Computed values

Within HSE06-D3(BJ)//r2SCAN+rVV10, 1-hexene adsorbed on a-HfO$_2$ slab with 6.7 surface OH per nm² (1.19 nm² surface unit cell) (remark: not checked against measurements; one patch of a glass that a learned potential made) is found to have an energy change on adsorption of the intact molecule (negative if bound) of -1.03 eV. cyclo[C(CH$_2$CH$_3$)(SiH$_3$)CHCHCHCH] on Si-terminated IrSi(011) (axes b < a < c) was studied in r2SCAN+rVV10//rev-vdW-DF2 (remark: the same calculation in rev-vdW-DF2 missed its lab check on binding energies), where its harmonic free energy of adsorption at 10 Pa and 200 °C equals -0.63 eV, its harmonic free energy of adsorption at 10 Pa and 300 °C equals -0.32 eV and its harmonic free energy of adsorption at 10 Pa and 400 °C equals -0.02 eV. Within HSE06 ΔSCF on r2SCAN geometries, an O atom (neighbours Ga at 1.94 Å (which has 5 O), Ga at 1.99 Å (5 O), In at 2.24 Å (5 O), In at 2.30 Å (6 O); 1.74 Å from the defect) at an O vacancy (charge +2; the missing O was bonded to 3 Ga; nearest metals Ga at 1.7 Å, Ga at 2.1 Å, Ga at 2.7 Å, Ga at 2.7 Å and In at 3.3 Å) in amorphous InGaZnO$_4$ quenched at 3 K/ps (remark: not checked against measurements; a learned potential made the glass; includes a lasting rearrangement of the glass; without the cell's charged background, about 0.2 eV higher per unit of positive charge) is found to have an O 1s XPS binding energy shift vs. the mean over O atoms in the defect-free film of 0.05 eV. An O atom (bonded to 3 Ga; 3.33 Å from the defect) at an O vacancy holding one H (charge -1; as H on metal; the missing O was bonded to 3 Ga; nearest metals Ga at 1.8 Å, Ga at 1.9 Å, Ga at 2.4 Å, Ga at 3.3 Å and Ga at 3.6 Å) in amorphous-phase Ga$_2$O$_3$ was studied in r2SCAN meta-GGA (remark: such values missed their lab check; a learned potential made the glass; metals trap two of the electrons, and in HSE06 such forms are almost never as stable as charge +1), where its ¹⁷O NMR quadrupolar coupling parameter C_Q equals 6.07 MHz and its asymmetry parameter of the nuclear quadrupole interaction equals 0.78. The carbon-boron pair (C$_\text{O}$–B$_\text{Si}$) in α-quartz silicon dioxide [P3$_2$21, #154] (charge 0, spin 1/2, about C1 symmetry, nucleus: O with 1 B at 1.36 Å and 1 Si at 1.62 Å, 2.55 Å from the atom with the most spin) was studied in DD-PBE0 on HSE06 geometries, where its ¹⁷O Fermi contact term equals -9.21 MHz, its b(¹⁷O) in A∥ = a + 2b equals -3.30 MHz, its ¹⁷O nuclear quadrupole coupling e²Qq/h equals -5.44 MHz and its site spin magnetisation (Voronoi-cell integration) equals 0.018 electrons. a free-standing ZrO$_2$ slab (parent phase: polar orthorhombic Pca21, orientation: (010), cation layers: 4) (polar along c, both faces bare) was studied in r2SCAN+rVV10 (remark: not checked against measurements), where its tensile (+) or compressive (−) surface stress along the cell's 5.08 Å axis equals -2.37 N/m, its surface stress perpendicular to the 5.08 Å cell edge (tensile positive) equals 0.89 N/m and its absolute shear surface stress along the 5.08 Å lattice vector equals 0.01 N/m. Within r2SCAN+rVV10, the reaction Si-CH3 + HCl → Si-Cl + CH4 of one molecule with one Si-CH3 bond in porous organosilicate glass (SiCOH) with a CH3:Si ratio of 2:3 (Si$_{27}$C$_{18}$O$_{45}$H$_{54}$ model) (at a typical Si–C linkage of 1.83 Å, target Si bonded to 3 O and 1 C, leaving C to 3 H and 1 Si, with Si–C–X angles of 110°, 110° and 112°) (remark: barely checked against measurements; the glass is a bond-switching model; probably about 0.2 eV too low, to judge by coupled cluster on molecules) is found to have a relative TS energy ΔE$_{TS}$ (w.r.t. the gas-phase reactant and guest-free glass) of 1.65 eV and a transition-state energy above the molecule's lowest state beside the bond of 2.02 eV. Within DFT-LDA, Sb-doped monoclinic ZrO$_2$ (P21/c) with Sb on 12.5% of cation sites and charge-compensating vacancies on 3.12% of O sites (fully relaxed Zr$_{28}$Sb$_4$O$_{62}$ supercell, one special quasi-random structure) (remark: not checked against measurements) is found to have a shortest pseudocubic lattice parameter of 5.125 Å, a pseudocubic lattice parameter b$_{pc}$, with a$_{pc}$ ≤ b$_{pc}$ ≤ c$_{pc}$ of 5.165 Å and a longest cell edge in the pseudocubic setting of 5.328 Å.